When the reaction BCl3 → BCl2* + Cl* on amorphous HfO$_{2}$ surface bearing 6.7 OH groups per nm² (1.19 nm² supercell, gas pressure 10 Pa) is calculated with transition-state theory on HSE06-D3(BJ)//r2SCAN+rVV10 (remark: r2SCAN+rVV10 missed its lab check on sticking probabilities; includes a surface proton's move; one patch of a glass that a learned potential made; other bonds change too; the product can fall back, so it assumes a further step that takes 1 s), the log10(r$_{net}$ / s⁻¹) per site at 150 °C, competing reactions neglected is -1.1, the log10(r$_{net}$ / s⁻¹) per site at 250 °C, competing reactions neglected is -0.8, the log10(r$_{net}$ / s⁻¹) per site at 350 °C, competing reactions neglected is -0.6 and the log10(r$_{net}$ / s⁻¹) per site at 450 °C, competing reactions neglected is -0.4.

When the reaction Ru(tmm)(CO)3 → Ru(tmm)(CO)2* + CO (Ru(tmm)(CO)3 = tricarbonyl(trimethylenemethane)ruthenium) at a full inhibitor layer of aniline (bound by aniline + OH* → C6H6N* + H2O; 4.5 per nm²), less one molecule per cell, on amorphous Al$_{2}$O$_{3}$ surface bearing 7.2 OH groups per nm² (1.11 nm² supercell, gas pressure 10 Pa) is calculated with transition-state theory on HSE06-D3(BJ)//r2SCAN+rVV10 (remark: not checked against measurements; from a constrained structure, not a true saddle; one patch of a glass that a learned potential made; the final products' energy is unknown; the slab has a lower form; with estimated vibrations), the log10(r$_{net}$ / s⁻¹) per site at 150 °C, competing reactions neglected is -40.9, the log10(r$_{net}$ / s⁻¹) per site at 250 °C, competing reactions neglected is -33.2 and the log10(r$_{net}$ / s⁻¹) per site at 350 °C, competing reactions neglected is -27.9.

We ran transition-state theory on optB88-vdW//r2SCAN+rVV10 on the reaction C6H9* + H2 → hexyne + H* at a full inhibitor layer of 3-hexyne (bound by hexyne → C6H9* + ½ H2; 2.8 per nm²) on TiN (100), bare (1.78 nm² supercell, gas pressure 10 Pa) (remark: r2SCAN+rVV10 missed its lab check on layers' densities and losses; the loss may only thin the layer) and found that its log10(r$_{net}$ / s⁻¹) per site at 150 °C, competing reactions neglected is -3.6, its log10(r$_{net}$ / s⁻¹) per site at 250 °C, competing reactions neglected is -2.3, its log10(r$_{net}$ / s⁻¹) per site at 350 °C, competing reactions neglected is -1.6 and its log10(r$_{net}$ / s⁻¹) per site at 450 °C, competing reactions neglected is -1.0.

We ran transition-state theory on rev-vdW-DF2//r2SCAN+rVV10 on the reaction O-H* + MoO2(acac)2 → O-MoO(OH)(acac)2* (MoO2(acac)2 = bis(acetylacetonato)dioxomolybdenum) on β-Si3N4(0001) with 6.0 OH and 6.0 NH per nm² (1.50 nm² cell, gas at 10 Pa) (remark: this method missed its lab check on sticking probabilities; a higher saddle may lie on the way; an unconfirmed saddle; from a constrained structure, not a true saddle; the product can fall back, so it assumes a further step that takes 1 s; the slab has a lower form; with estimated vibrations) and found that its log10(r$_{net}$ / s⁻¹) per site at 150 °C, competing reactions neglected is -10.5, its log10(r$_{net}$ / s⁻¹) per site at 250 °C, competing reactions neglected is -11.6, its log10(r$_{net}$ / s⁻¹) per site at 350 °C, competing reactions neglected is -12.3 and its log10(r$_{net}$ / s⁻¹) per site at 450 °C, competing reactions neglected is -12.8.